DFT results

| Compound | Symmetry | Case | Functional | Result |
|---|---|---|---|---|
| AgZn2GaSe4 | I-42m | -2.4% uniaxial strain along [110] | hybrid DFT (HSE06) | calculated lowest direct band-gap energy E_dir 1.772 eV; energy relative to the unstrained structure 2.999 meV per atom; uniaxial stress σ (positive in tension) -1.659 GPa |
| cesium lead bromide (CsPbBr3) | Cmcm | +3.6% biaxial strain in the (010) plane | hybrid DFT (HSE06) | calculated lowest direct band-gap energy E_dir 3.550 eV |
| Mg2Cd3SSe4 | R3m | +1.5% biaxial strain in the (0001) plane | r2SCAN0 | calculated lowest direct band-gap energy E_dir 2.975 eV |
| YTlSe2 | P63/mmc | - | hybrid DFT (HSE06) | calculated lowest direct band-gap energy E_dir 2.855 eV |
| SnPb3F4Br4 | Cm | -0.8% uniaxial strain along [010] | hybrid DFT (HSE06) | calculated lowest direct band-gap energy E_dir 3.327 eV |
| Ba2H3Br | P-3m1 | - | HISS | calculated lowest direct band-gap energy E_dir 3.783 eV |
| carbon dioxide (CO2) | Pnma | at 2 GPa | HSE06+D3 | calculated lowest direct band-gap energy E_dir 8.624 eV |
| Be3Hg2ZnSe6 | P3m1 | - | DFT (r2SCAN) | calculated lowest direct band-gap energy E_dir 0.358 eV |